Formula & Symmetry & System & Functional & Remark & Substitution energy [eV] \\
\hline
Ge$_{2}$Si & #20 & substitutional Bi impurity at the Ge site (site 2 of 3), 1-in-32 replacement & vdW-DF & doubtful: it includes the strain energy of another functional's geometry & 1.10 \\
D022 VPt$_{3}$ & #139 & substitutional Sn impurity at the vanadium site, 1-in-9 replacement & BEEF-vdW & doubtful: it includes the strain energy of another functional's geometry & 0.72 \\
SiSSe & #2 & substitutional As impurity at the S site, 1-in-12 replacement & rVV10 & - & 2.02 \\
intermetallic TaW$_{2}$ & #139 & substitutional Mo impurity at the W site, 1-in-18 replacement & PET-OMat-S (machine-learned potential) & - & -0.10 \\